{"compound": "lukechangite-(Ce) (Na₃Ce₂(CO₃)₄F)", "method": "r2SCAN+U", "gap slope with pressure [meV/GPa]": -6.4, "calculated gap slope with log volume [eV]": 0.53, "calculated least direct gap slope with log volume [eV]": 0.53, "log moment slope with log volume": 0.03, "hydrostatic bulk modulus [GPa]": 82.9}
{"compound": "SrTiO₃ (strontium titanium trioxide)", "space_group": "P6₃/mmc, #194", "observed": "SrTiO3 (Pm-3m): bulk modulus = 174.1 GPa (adiabatic)", "method": "r2SCAN", "gap slope with pressure [meV/GPa]": 4.1, "calculated gap slope with log volume [eV]": -0.67, "calculated least direct gap slope with log volume [eV]": -0.67, "hydrostatic bulk modulus [GPa]": 162}
{"compound": "ZnFeF₅", "space_group": "P2₁/c, #14", "method": "r2SCAN+U", "gap slope with pressure [meV/GPa]": -101, "calculated gap slope with log volume [eV]": 2.47, "calculated least direct gap slope with log volume [eV]": 2.45, "log moment slope with log volume": -0.09, "hydrostatic bulk modulus [GPa]": 24.4}
{"compound": "MnHP₂O₇ (manganese(III) hydrogen diphosphate)", "space_group": "P2₁/c, #14", "method": "r2SCAN+U", "gap slope with pressure [meV/GPa]": -3.3, "calculated gap slope with log volume [eV]": 0.11, "calculated least direct gap slope with log volume [eV]": 0.03, "log moment slope with log volume": 0.04, "hydrostatic bulk modulus [GPa]": 34.3}